Simulation summary

At the r2SCAN level, In₂VAsO₈ (#82) shows a harmonic mean of the directional hole effective masses of 1.956 m_0 and a median photon energy hν for optical transitions of 7.119 eV.

At the PBEsol level, SiSn (P3m1) (-1.5% biaxial strain in the (0001) plane) shows a harmonic mean of the directional hole effective masses of 0.114 m_0, an E(ε) − E(0) of 5.731 meV atom⁻¹ and an average of the two in-plane principal stresses (tension taken as positive) of -2.295 GPa.

At the r2SCAN+D3(BJ) level, ordered GaTe₀.₅S₀.₅ (#160) (under uniaxial strain of -3% in the [11̄00] direction, other dimensions fixed) (remark: doubtful) shows a harmonic mean of the directional hole effective masses of 0.265 m_0.

According to LDA, NbCoSi (#216) has a harmonic mean of the directional hole effective masses of 0.523 m_0.

At the PBEsol level, BaPbSn2O6 (Amm2) (-1% biaxial strain in the (001) plane) (remark: doubtful) shows a harmonic mean of the directional hole effective masses of 1.207 m_0.

At the r2SCAN level, PbMgYTaO₆ (#216) (remark: doubtful) shows a harmonic mean of the directional hole effective masses of 1.338 m_0.

According to PBEsol, CaIrO3-type Al2O3 (Cmcm) (at 1.5 GPa) has a harmonic mean of the directional hole effective masses of 1.020 m_0.

At the rev-vdW-DF2 level, Se (C2221) (-2% uniaxial strain along [010]) shows a harmonic mean of the directional hole effective masses of 0.754 m_0, an E(ε) − E(0) of 0.211 meV atom⁻¹ and a uniaxial stress σ (positive in tension) of -0.112 GPa. Measurements on unstrained Se (trigonal, P3121) find a hole mass of 1.4 m_e (density-of-states).